Computed values

When a freestanding (011)-oriented ZrO2 thin film 8 cation layers thick, cut from the ferroelectric orthorhombic Pca2_1 phase (polar axis c, with 1 × (F⁻ added on the positive face and H⁺ added on the negative face) per 38 Å² cell) is calculated with PBEsol on r2SCAN+rVV10 geometries (remark: not checked against measurements; rough, as the bare film leaves this phase), the HF uptake energy of the bare film, normalised to the number of charge pairs placed on its faces (negative if favourable) is -1.225 eV.
When a freestanding (011)-oriented Hf0.5Zr0.5O2 thin film 8 cation layers thick, cut from the ferroelectric orthorhombic Pca2_1 phase (polar axis c, Hf and Zr in alternate planes, with 1 HF taken up on each face per 37 Å² cell) is calculated with LDA on r2SCAN+rVV10 geometries (remark: not checked against measurements; includes the effect of the field from its faces' net charge; it may have no barrier to the lower form; rough, as the bare film leaves this phase; only metastable), the energy of adsorption on the initially bare film, per HF (negative when energetically favoured) is -1.831 eV.
We ran HSE06 on r2SCAN+rVV10 geometries on a free-standing (001) film of 6 cation layers cut from polar orthorhombic (Pca21) HfO2 (polar axis c, with 1 H2O taken up on each face per 26 Å² cell, faces named by its polarization as cut) (remark: the same calculation in r2SCAN+rVV10 missed its lab check; the film left that phase as it relaxed, and what it became depends on the search; rough, as the bare film leaves this phase) and found that its energy of adsorption on the initially bare film, per H2O (negative when energetically favoured) is -1.146 eV.